{"formula": "SnGe₂C₅", "sg": "R3m", "xc": "HSE06", "calculated band gap [eV]": 0.00}
{"formula": "Cd₅MgS₆", "sg": "Cm", "xc": "rVV10", "calculated band gap [eV]": 1.18}
{"formula": "red copper oxide", "sg": "Pn3̄m", "measured": "band gap 2.1 eV (298 K)", "xc": "r2SCAN", "calculated band gap [eV]": 0.79}
{"formula": "NbZr₃CN₃", "sg": "Amm2", "xc": "PBEsol+DMFT", "calculated band gap [eV]": 0.00}
{"formula": "InAl₄As₃Bi₂", "sg": "Imm2", "case": "on the lattice of InAl4As3Sb2", "xc": "TASK", "calculated band gap [eV]": 1.41}
{"formula": "indium(II) sulfide", "sg": "Pnnm", "case": "-3.6% biaxial strain in the (100) plane", "measured": "unstrained InS (β, orthorhombic, Pnnm): band gap 2.07 eV (indirect)", "xc": "HSE06", "remark": "doubtful: the result may owe much to the strain of another method's geometry", "calculated band gap [eV]": 2.78}
{"formula": "ordered Al₀.₅Ga₀.₅N", "sg": "P3m1", "case": "4 + 4 superlattice", "xc": "HSE06", "calculated band gap [eV]": 3.76}
{"formula": "wurtzite cadmium(II) selenide", "sg": "P6₃mc", "case": "at 4 GPa", "measured": "CdSe (hexagonal, P63mc) at ambient pressure: band gap 1.7 eV", "xc": "PBEsol", "calculated band gap [eV]": 0.66}
{"formula": "ZrCuSe₂", "sg": "P3̄m1", "case": "on the lattice of LiZrSe2", "xc": "HSE06", "calculated band gap [eV]": 0.00}
{"formula": "BiSrKI₆", "sg": "P312", "case": "on the lattice of KCaBiI6", "xc": "DD-PBE0", "calculated band gap [eV]": 4.39}
{"formula": "magnesium telluride", "sg": "R3̄m", "case": "-1% uniaxial strain along [11-20]", "measured": "unstrained MgTe (phase not stated): band gap 3.6 eV", "xc": "vdW-DF", "calculated band gap [eV]": 2.43}
{"formula": "ZnBa₂O₃", "sg": "Cmc2₁", "xc": "rSCAN", "calculated band gap [eV]": 2.35}